DFT results

An interstitial Co atom in CdCu₂S₃SeSn [Cm] was studied in the study of a defect (r2SCAN, against HSE06's band edges), where its defect formation energy (DFE) with E_F at the center of the band gap, under defect-favoring growth conditions equals 1.76 eV and its formation energy of the interstitial with the Fermi level at midgap, referenced to the pure element equals 1.51 eV. Interstitial Be in moganite (SiO2) [C2/c] was studied in the study of a defect (r2SCAN, against HSE06's band edges), where its defect formation energy (DFE) with E_F at the center of the band gap, under defect-favoring growth conditions equals 1.84 eV and its formation energy of the interstitial with the Fermi level at midgap, referenced to the pure element equals 0.36 eV. Within the study of a defect (r2SCAN, against HSE06's band edges), Si on Sb's site in Zn2Si2SbAs3 [C2] is found to have a defect formation energy (DFE) with E_F at the center of the band gap, under defect-favoring growth conditions of 0.24 eV. Within the study of a defect (r2SCAN+rVV10, against HSE06's band edges), a substitutional Na impurity at the Mg site in NiAs-type MgTe is found to have a defect formation energy (DFE) with E_F at the center of the band gap, under defect-favoring growth conditions of 0.09 eV. Ge on Se's site in Zn4Te3Se [P-43m] was studied in the study of a defect (r2SCAN+rVV10, against HSE06's band edges), where its defect formation energy (DFE) with E_F at the center of the band gap, under defect-favoring growth conditions equals 1.66 eV. Within the study of a defect (r2SCAN, against HSE06's band edges), a N self-interstitial in c-N₄Zr₃ [I-43d] is found to have a defect formation energy (DFE) with E_F at the center of the band gap, under defect-favoring growth conditions of 3.53 eV and a formation energy of the interstitial with the Fermi level at midgap, referenced to the pure element of 3.53 eV. Within the study of a defect (r2SCAN, against HSE06's band edges), Ga on Sb's site in Zr3Pt3Sb4 [I-43d] is found to have a defect formation energy (DFE) with E_F at the center of the band gap, under defect-favoring growth conditions of 0.75 eV. An interstitial Fe atom in BaCaSi [Pnma] was studied in the study of a defect (r2SCAN, against HSE06's band edges), where its defect formation energy (DFE) with E_F at the center of the band gap, under defect-favoring growth conditions equals 1.60 eV and its formation energy of the interstitial with the Fermi level at midgap, referenced to the pure element equals 1.60 eV. A substitutional Sb impurity at the S site in Cd₃Hg₂S₄Se [I-4m2] was studied in the study of a defect (r2SCAN+rVV10, against HSE06's band edges), where its defect formation energy (DFE) with E_F at the center of the band gap, under defect-favoring growth conditions equals 1.67 eV and its defect formation energy E_f (most stable site, E_F at mid-gap, growth conditions favoring the defect) equals 1.67 eV. Within the study of a defect (r2SCAN+rVV10, against HSE06's band edges), an interstitial Fe atom in Ba₂SiTe₄ [P2₁/m] is found to have a defect formation energy (DFE) with E_F at the center of the band gap, under defect-favoring growth conditions of 1.76 eV and a formation energy of the interstitial with the Fermi level at midgap, referenced to the pure element of 1.48 eV. Within the study of a defect (r2SCAN, against HSE06's band edges), interstitial Li in IrN2 [P21/c] is found to have a defect formation energy (DFE) with E_F at the center of the band gap, under defect-favoring growth conditions of 2.21 eV and a formation energy of the interstitial with the Fermi level at midgap, referenced to the pure element of 1.31 eV. Within the study of a defect (r2SCAN, against HSE06's band edges), an interstitial Fe atom in β-B₃Si is found to have a defect formation energy (DFE) with E_F at the center of the band gap, under defect-favoring growth conditions of 1.49 eV and a formation energy of the interstitial with the Fermi level at midgap, referenced to the pure element of 0.96 eV.